DFT results

With DFT-PBEsol, we obtain for randomly placed Re atoms on Ru sites in Ru (P63/mmc) (25.0 per 100 lattice sites) an rms displacement u_rms of atoms from their lattice sites of 0.02 angstrom and an ε_max, largest principal strain against the volume-matched perfect crystal, in any cell, ±2 pp of 0.2 %.